Calculations on KH3F4 (R-3c, No. 167) with r2SCAN meta-GGA yield a rms displacement at 298 K (K, c) of 0.182 Å, a rms displacement at 298 K (K, perpendicular to c) of 0.154 Å, a rms displacement at 298 K (H, c) of 0.223 Å, a rms displacement at 298 K (H, perpendicular to c) of 0.186 Å, a rms displacement at 298 K (F, c) of 0.250 Å and a rms displacement at 298 K (F, perpendicular to c) of 0.165 Å.

With r2SCAN meta-GGA, we obtain for NbO2 (niobium(IV) oxide) (I4_1/a, No. 88) a rms displacement at 298 K (Nb, c) of 0.057 Å, a rms displacement at 298 K (Nb, perpendicular to c) of 0.058 Å, a rms displacement at 298 K (O, c) of 0.074 Å and a rms displacement at 298 K (O, perpendicular to c) of 0.080 Å.

With r2SCAN meta-GGA, we obtain for Sc2Cu2Ba4O9 (Fmmm, No. 69) a rms displacement at 298 K (Sc, a) of 0.065 Å, a rms displacement at 298 K (Sc, b) of 0.063 Å, a rms displacement at 298 K (Sc, c) of 0.085 Å, a rms displacement at 298 K (O, a) of 0.111 Å, a rms displacement at 298 K (O, b) of 0.096 Å and a rms displacement at 298 K (O, c) of 0.095 Å.

With r2SCAN meta-GGA, we obtain for CaSi2O5 (P-1, No. 2) a rms displacement at 298 K (O, a) of 0.076 Å, a rms displacement at 298 K (O, b) of 0.068 Å and a rms displacement at 298 K (O, c) of 0.072 Å.

Calculations on B33 HfNi (Cmcm) with r2SCAN meta-GGA yield a rms displacement at 298 K (Hf, a) of 0.073 Å, a rms displacement at 298 K (Hf, b) of 0.073 Å, a rms displacement at 298 K (Hf, c) of 0.082 Å, a rms displacement at 298 K (Ni, a) of 0.101 Å, a rms displacement at 298 K (Ni, b) of 0.078 Å and a rms displacement at 298 K (Ni, c) of 0.071 Å.

With r2SCAN meta-GGA, we obtain for KInC2O6 (R-3, No. 148) a rms displacement at 298 K (O, c) of 0.143 Å and a rms displacement at 298 K (O, perpendicular to c) of 0.106 Å.

Calculations on Bi2Pd2ZrMg (I-42d, No. 122) with r2SCAN meta-GGA yield a rms displacement at 298 K (Bi, c) of 0.081 Å and a rms displacement at 298 K (Bi, perpendicular to c) of 0.081 Å.

Calculations on TiGa4O8 (C2/m, No. 12) with r2SCAN meta-GGA yield a rms displacement at 298 K (O, a) of 0.076 Å, a rms displacement at 298 K (O, b) of 0.067 Å and a rms displacement at 298 K (O, c) of 0.077 Å.